## film of Hf(10-11) on LaH2(110)
r²SCAN+rVV10 results
interface separation energy: 1.95 J m⁻²
shortest nearest-neighbour distance across the interface: 2.05 Å
contact potential difference (CPD): 2.29 eV

## film of SnO2(101) on Si2N2O(010), lattice match 4
r²SCAN+rVV10 results
interface separation energy: 3.16 J m⁻²
shortest nearest-neighbour distance across the interface: 1.66 Å
interface dipole potential step ΔV: -0.320 eV

## P4/mmm MnPt(110) on P-4m2 CdZnTe2(100) [zincblende (110)]
r²SCAN+rVV10 results
remark: this method failed a lab check: work of separation
interface separation energy: 1.59 J m⁻²

## film of NbB(010) on Mg(0001)
r²SCAN+rVV10 results
interface separation energy: 2.72 J m⁻²
shortest nearest-neighbour distance across the interface: 2.80 Å
contact potential difference (CPD): 0.251 eV

## film of PdCoO2(0001) on Cs2PtCl6(110), lattice match 2
r²SCAN+rVV10 results
remark: this method failed a lab check: work of separation
interface separation energy: 1.51 J m⁻²

## film of MoSi2(001) on GeF2(011)
r²SCAN+rVV10 results
remark: this method failed a lab check: work of separation
interface separation energy: 1.24 J m⁻²

## P4/nmm PrOBr(001) on Fd-3m Ge(110), fit 2
r²SCAN+rVV10 results
interface separation energy: 0.152 J m⁻²
shortest nearest-neighbour distance across the interface: 3.25 Å
interface dipole potential step ΔV: -0.0608 eV

## film of Au(110) on Gd2Ti2O7(110)
r²SCAN+rVV10 results
remark: this method failed a lab check: work of separation
interface separation energy: 0.704 J m⁻²

## film of TiN(100) on AgAlTe2(110)
r²SCAN+rVV10 results
remark: this method failed a lab check: work of separation
interface separation energy: 0.648 J m⁻²

## film of HfB2(10-11) on AgInS2(101)
r²SCAN+rVV10 results
remark: this method failed a lab check: work of separation
interface separation energy: 1.74 J m⁻²

## film of cubic CdSe(100) on PrOI(001)
r²SCAN+rVV10 results
interface separation energy: 0.201 J m⁻²
shortest nearest-neighbour distance across the interface: 3.40 Å
interface dipole potential step ΔV: 0.363 eV

## film of ZrGe(001) on hexagonal MoTe2(0001)
r²SCAN+rVV10 results
remark: this method failed a lab check: work of separation
interface separation energy: 0.673 J m⁻²